First-principles data

crystal	space group	case	method	theoretical smallest direct gap [eV]	energy relative to the unstrained cell [meV/atom]	mean in-plane stress, positive in tension [GPa]
ScGa2Al2N5	R3m	+0.5% biaxial strain in the (0001) plane	HSE06	3.755	0.761	2.093